Simulation summary

Calculations on C at the Σ13 (431)[-111] symmetric tilt grain boundary in bcc Mo (substituting on the most compressed Mo site, one solute atom per 1.01 nm²) with DFT-r2SCAN (remark: this method missed its lab check) yield a solute trapping energy relative to an interstitial site in bulk Mo, negative if trapped of -0.30 eV. With DFT-r2SCAN, we obtain for C at the coincidence boundary between Mo (001) and TiN (001) (most stable interstitial site, one solute atom per 0.79 nm², matched at 8:9 surface cells, rotated by 45°, TiN strained by -0.7% and -0.7%) (remark: not checked against measurements; an idealized interface, with no sites tried inside the TiN) a solute trapping energy relative to an interstitial site in bulk Mo, negative if trapped of -2.23 eV.